When Fe<sub>7</sub>Al (space group I4/mmm) is calculated with LDA, the bulk modulus K is 228 GPa.
When V<sub>2</sub>Ta<sub>3</sub>Nb<sub>2</sub>C<sub>7</sub> (space group R3m) is calculated with PET-OMAD-S (machine-learned potential), the bulk modulus K is 292 GPa.
We ran MACE-MPA-0 (machine-learned potential) on Ti3Pd2Ni2P4 (space group Pm) and found that its bulk modulus K is 141 GPa.
When LuCu<sub>2</sub>Al<sub>3</sub> (space group P6/mmm) is calculated with PBEsol, the bulk modulus K is 110 GPa.
We ran SOGGA11 on ZnGa<sub>2</sub>SnN<sub>4</sub> (space group Pm) and found that its bulk modulus K is 167 GPa.
We ran PET-OMat-S (machine-learned potential) on NbPt<sub>6</sub>Ga (space group P4/mmm) and found that its bulk modulus K is 218 GPa.
When Li<sub>2</sub>BaSnSTeSe<sub>2</sub> (space group Cm) is calculated with MACE-MPA-0 (machine-learned potential), the bulk modulus K is 27 GPa.
When Y<sub>3</sub>ZrRh<sub>4</sub> (space group P4/mmm) is calculated with PET-OMAD-S (machine-learned potential), the bulk modulus K is 121 GPa.
We ran MACE-MPA-0 (machine-learned potential) on Ir<sub>2</sub>Si (space group Fm-3m) and found that its bulk modulus K is 227 GPa.
When CaTiH<sub>4</sub> (space group R-3m) (in the unit cell of SrTiH<sub>4</sub>) is calculated with r2SCAN, the bulk modulus K is 49 GPa.
We ran PBEsol on TaCo<sub>2</sub>Al<sub>3</sub> (space group P4/mmm) and found that its bulk modulus K is 182 GPa.
When ScLaAl<sub>2</sub>O<sub>6</sub> (space group P-3m1) is calculated with PBEsol, the bulk modulus K is 177 GPa.
We ran MEAM (force field) on Cr<sub>5</sub>Fe (space group Cmmm) and found that its bulk modulus K is 192 GPa.
We ran PBEsol on ordered K<sub>0.25</sub>Na<sub>0.75</sub>I (space group Cmmm) and found that its bulk modulus K is 16 GPa.
When Zr<sub>2</sub>WAu (space group P4/mmm) is calculated with r2SCAN, the bulk modulus K is 153 GPa.
We ran MACE-MPA-0 (machine-learned potential) on SrBa4O5 (space group C2/m) and found that its bulk modulus K is 64 GPa.